Calculated properties

Calculations on the splitting of a free NHF molecule into neutral NF and H fragments with PBE0-D3(BJ)//ωB97X-D3(BJ) (remark: not checked against measurements) yield a bond dissociation energy at 0 K of 3.08 eV.
With ωB97M-V//ωB97X-D3(BJ), we obtain for the gas-phase reaction TaCl₅(CO)⁻ → TaCl₅⁻ + CO (remark: not checked against measurements; far from the other functionals) a dissociation energy at 0 K of 0.54 eV.
Calculations on gaseous NbCl4(NMe2) with PBE0-D3(BJ) yield a dipole moment of 4.86 D, a HOMO energy of -7.98 eV, a theoretical HOMO-LUMO gap of 4.44 eV, a zero-point energy of 229.4 kJ/mol, a standard entropy at 298 K of 471 J/(mol K) and a harmonic wavenumber of the strongest infrared band of 382 cm-1.
Calculations on the etch step (*O)3SiF + HF(g) → (*O)2SiF2 + *OH (HF breaking the Si-O back bond, with a neighbouring group of the surface as the proton's relay) on amorphous SiO₂ with an OH coverage of 4.1 nm⁻² (Si site, starting bonds (Å): F 1.58, O 1.60, O 1.61, O 1.63, cell 1.45 nm²) with r2SCAN+rVV10 (remark: one patch of a glass that a learned potential made; one site of one small amorphous model; the reference surface relaxed to a lower form; the surface is metastable, as it has a lower form) yield a lower bound on the transition state's imaginary frequency of 436 cm-1.
Calculations on CO_ad → C_ad + O_ad on Al/Rh-terminated RhAl(110) with RPBE//rev-vdW-DF2 yield an activation barrier from the adsorbed reactant of 3.08 eV and an energy of the transition state relative to the gas-phase reactant of 1.56 eV.
Calculations on the electron-induced heterolytic cleavage GaHFCl → GaHCl⁺ + F⁻ in the gas phase with PBE0-D3(BJ)//ωB97X-D3(BJ) (remark: not checked against measurements) yield a thermochemical threshold energy at 0 K of 9.62 eV.
Calculations on the reaction SiCl2(g) → SiCl2* (addition to dangling bonds; the Si atom bridges the two sites) at the two atoms of one dimer (bare Si and bare Si) on otherwise H-covered Si(001)-2×1 (2.36 nm² cell) with rev-vdW-DF2//r2SCAN+rVV10 (remark: not checked against measurements; one of the step's bonds has already formed) yield an adsorption energy before reaction (negative if bound) of -1.89 eV.
Calculations on antipolar orthorhombic (Pbca) ZrO2 with Ba on 3.12% of the cation sites and compensating vacancies on 1.56% of the O sites (clamped to the polar phase's (001) plane at +2% biaxial strain, in its own lowest orientation, one quasi-random Zr31BaO63 cell) with r2SCAN+rVV10 yield a volume per cation site of 34.61 Å³ and a mean in-plane stress (positive if tensile) of 5.7 GPa.
Calculations on H loss from NHN* to give N₂* and H* on the N-terminated (101̄1) facet of epsilon-TaN with rev-vdW-DF2 (remark: not checked against measurements) yield a reaction energy (each species adsorbed separately) of -0.34 eV.
With ωB97M-V/SMD//B3LYP-D4 with no outer waters, we obtain for the aqueous species AsO(OH)₂⁻ (trigonal pyramidal, spin multiplicity 1) a Wiberg bond order from As to oxo of 1.14 and a Wiberg bond order from As to hydroxide of 0.68.
Calculations on a Zn atom (bonded to 4 O; 3.39 Å from the defect) at interstitial H (charge +1; as a hydroxyl; nearest metals Zn at 2.3 Å, Zn at 2.4 Å, Zn at 2.5 Å, Zn at 2.6 Å and In at 2.7 Å) in amorphous 1:1:4 indium-gallium-zinc oxide with r²SCAN (remark: such values missed their lab check; a learned potential made the glass) yield a quadrupole coupling C_Q of ⁶⁷Zn of 19.4 MHz and a field-gradient asymmetry η of 0.45.
Calculations on Si/Ti-terminated C54-TiSi₂(131) with one Ti atom at 0.6 Å depth replaced by Al (crystal axes a, b, c in order of increasing length) with BEEF-vdW on rescaled rev-vdW-DF2 geometries (remark: the same calculation in rev-vdW-DF2 missed its lab check on pure metals) yield a substitution energy (Al taken from solid Al, Ti returned to solid Ti) of 2.01 eV and a segregation energy (from the like site 4.6 Å deep, negative if this site is favored) of -0.65 eV.
Calculations on 2H-MoSe₂ (monolayer, free-standing), defect: V_Se with HSE (remark: not checked against measurements) yield a formation energy when neutral (from solid Se) of 2.86 eV, a formation energy when neutral (Mo-rich) of 1.71 eV and a formation energy when neutral (Se-rich) of 2.86 eV.
Calculations on the O atom (of those within 4 Å) whose 1s level changes most at an O vacancy (charge 0) in amorphous 2:3:1 indium-gallium-zinc oxide with r2SCAN ΔSCF (remark: not checked against measurements; a learned potential made the glass; some sites may ionize in a larger cell) yield a core-level O 1s binding-energy shift (relative to its element's mean in the defect-free film, mean over 7 sites) of -0.21 eV, a core-level O 1s binding-energy shift (relative to its element's mean in the defect-free film, lowest of 7 sites) of -0.63 eV, a core-level O 1s binding-energy shift (relative to its element's mean in the defect-free film, highest of 7 sites) of 0.40 eV and a scatter (1σ) of the core-level O 1s binding-energy shift (over 7 sites) of 0.38 eV.
Calculations on the aqueous-phase scission of the Si-C linkage by F⁻ in the Si(OSiH₃)₃-CH₃ cluster representing a low-κ organosilicate dielectric (3 additional explicit water molecules, 1 M etchant, associative mechanism) with PBE0-D3(BJ)/SMD//B3LYP-D4 (remark: this method missed its lab check) yield a Gibbs energy of the reactant complex relative to the separated reactants (25 °C) of 44.2 kJ/mol, a Gibbs energy of the first transition state relative to the separated reactants (Si-F forms, 25 °C) of 67.6 kJ/mol, a Gibbs energy of the intermediate relative to the separated reactants (adduct, 25 °C) of 56.7 kJ/mol, a Gibbs energy of the second transition state relative to the separated reactants (Si-O forms, Si-C breaks and H transfer, 25 °C) of 195.0 kJ/mol and a Gibbs energy of the product complex relative to the separated reactants (25 °C) of -43.7 kJ/mol.
Calculations on w-GaN:(Mg,O) with Mg substituting 2.08% of cations and O substituting 2.08% of anions (stress-free, single Ga₄₇MgN₄₇O special quasirandom structure, collective polarization reversal through the hexagonal-BN-like intermediate) with LDA yield a spontaneous polarization (half the charge switched along c) of 134.9 μC/cm².